tetragonal VTa₂Si₂ in #127 by WC → DOS near E_F (about ±0.2 eV) 0.721 states/eV per atom
rhombohedral LaY₂B₆ in #166, under biaxial strain of +3% in the (0001) plane by DFT (LDA) → DOS near E_F (about ±0.2 eV) 0.405 states/eV per atom
rhombohedral Au₄B in #166, under biaxial strain of -1.6% in the (0001) plane by MS-B86bl → DOS near E_F (about ±0.2 eV) 0.338 states/eV per atom
monoclinic SnPtTe₄ in #12 by SCAN+rVV10 → DOS near E_F (about ±0.2 eV) 0.221 states/eV per atom
hexagonal MoNi₇ in #187, under biaxial strain of +0.5% in the (0001) plane by DFT-HSE06 → DOS near E_F (about ±0.2 eV) 0.541 states/eV per atom, strain energy per atom 0.703 meV/atom, direction-averaged in-plane stress σ_ip (positive for tension) 2.045 GPa
orthorhombic MgLa₃N in #47 by DFT-HSE06 → DOS near E_F (about ±0.2 eV) 0.800 states/eV per atom, isotropic shear modulus μ (Hill approximation) 25.17 GPa, modulus of elasticity (Hill average) 62.90 GPa, ν_VRH 0.249, polycrystalline longitudinal elastic wave velocity v_l 3.765 km/s, polycrystalline transverse sound velocity 2.175 km/s
Cu2In2O2SSe in P4mm by HSE06+D3(BJ) → DOS near E_F (about ±0.2 eV) 0.079 states/eV per atom
tetragonal Ta₂Ti₂WRu₃ in #99 by DFT-r2SCAN → DOS near E_F (about ±0.2 eV) 0.415 states/eV per atom, isotropic shear modulus μ (Hill approximation) 88.45 GPa, modulus of elasticity (Hill average) 236.0 GPa, elastic constant C11 386.3 GPa, elastic constant C12 177.7 GPa, elastic constant C13 146.1 GPa
trigonal RbIrPO₆ in #149 by PBEsol+SOC → DOS near E_F (about ±0.2 eV) 0.485 states/eV per atom, largest local spin magnetic moment μ_spin 0.386 μ_B, largest magnitude of the atomic orbital moment μ_L 0.060 μ_B
hexagonal Pd₂Si in #194, under an applied pressure of 20 GPa by DFT-r2SCAN → DOS near E_F (about ±0.2 eV) 0.373 states/eV per atom
Sr2NiAg in P63/mmc, on the lattice of Sr2NiCu by DFT-PBEsol → DOS near E_F (about ±0.2 eV) 0.755 states/eV per atom, isotropic shear modulus μ (Hill approximation) 9.61 GPa, modulus of elasticity (Hill average) 26.69 GPa, elastic constant C11 78.12 GPa, elastic constant C12 55.55 GPa, elastic constant C13 20.60 GPa
tetragonal NbAgGe₂ in #129 by BEEF-vdW → DOS near E_F (about ±0.2 eV) 0.364 states/eV per atom